At the PBE0@PBE level, monoclinic silica (Cm, #8) shows a computed energy band gap of 8.1 eV. As measured, SiO2 (phase not stated) has a band gap of 9.0 eV (300 K). According to HSE, a two-dimensional structure of Sn2NBr has a computed energy band gap of 0.8 eV. According to r²SCAN, tetragonal ordered CoGa0.5Al0.5 (P4/mmm, #123) (+1.6% (100) biaxial strain, out-of-plane dimension fixed) has a computed energy band gap of 0.0 eV. According to LDA (VWN), NiAs-type chromium monotelluride ([1-100]–[0001] shear strain: +1.8%) has a computed energy band gap of 0.0 eV. In experiments on unstrained CrTe (B8_1 (NiAs type), P63/mmc), the band gap is 0 eV (metallic, no gap).